DFT results

With LDA on r²SCAN+rVV10 geometries, we obtain for a free-standing (001) film of 12 cation layers cut from polar orthorhombic (Pca21) HfO2 (polar axis c, 1×2 cell, with 1 × (O²⁻ added on the positive face and O²⁻ taken off on the negative face) per 52 Å² cell) (remark: not checked against measurements) a surface energy (mean of both faces) of 2.2 J/m², an energy relative to the bulk monoclinic (P21/c) phase of 353.9 meV per cation, an energy of the crystal that it was cut from relative to the bulk monoclinic (P21/c) phase of 48.6 meV per cation and a vacuum level at the polarization's positive face minus that at its negative face of -0.04 eV.
Calculations on a free-standing (001) film of 6 cation layers cut from tetragonal (P42/nmc) ZrO2 (indexed on a 3.6 × 3.6 × 5.2 Å cell, with 1 × (O added as a peroxide) on each face per 26 Å² cell) with HSE06 on r²SCAN+rVV10 geometries (remark: not checked against measurements) yield a surface energy (mean of both faces, relative to the crystal and free O2 at 0 K) of 1.4 J/m², an energy relative to the bulk monoclinic (P21/c) phase and free O2 at 0 K of 472.0 meV per cation, an energy of the crystal that it was cut from relative to the bulk monoclinic (P21/c) phase of 95.3 meV per cation, an energy change from the bare film (per O added as a peroxide, taking up O2, negative if favorable) of 0.206 eV, a magnitude of the difference between its faces' vacuum levels of 0.00 eV and a change in ionisation energy from the bare film (from the bulk band edge, mean of both faces) of 0.09 eV.
With r²SCAN on r²SCAN+rVV10 geometries, we obtain for a freestanding (101)-oriented tetragonal Hf0.5Zr0.5O2 (P42/nmc) thin film with a thickness of 6 cation layers ((hkl) in the 3.6 × 3.6 × 5.2 Å cell setting, Hf/Zr ordered in alternate planes, 1×2 in-plane supercell, no adsorbates) (remark: not checked against measurements) a surface energy (mean of both faces) of 1.2 J/m², an energy relative to the bulk monoclinic (P21/c) phase of 407.2 meV per cation, an energy of the crystal that it was cut from relative to the bulk monoclinic (P21/c) phase of 114.1 meV per cation and a magnitude of the difference between its faces' vacuum levels of 0.04 eV.